First-principles data

rock salt sodium bromide
functional: PBE0
bulk modulus B: 20 GPa
lab value: bulk modulus = 20.3 GPa (piston volume)